Simulation summary

HISS run on Ga2InAg (P4/mmm), neutral point defect Ag_In, cell size N_atoms = 32 finished: DOS within ~0.4 eV of EF = 0.328 states/eV per atom
HSEsol run on SnTi2N (P6_3/mmc), point defect Pb_Sn, 1/8 substitution finished: DOS within ~0.4 eV of EF = 0.464 states/eV per atom